With DFT-PBE, we obtain for Pb2BiNbO6 (Amm2) (+2% uniaxial strain along [001]) (remark: doubtful) a hole mass (harmonic mean over directions) of 0.764 m_e.
Calculations on LiLu₄AlTe₈ (F4̄3m) with DFT-PBEsol yield a density of 6.615 g/cm³, a mean distance to the nearest neighbour of 2.740 Å, a lattice constant a of 12.08 Å and a mean distance from the Te site to its first shell of neighbours of 2.821 Å.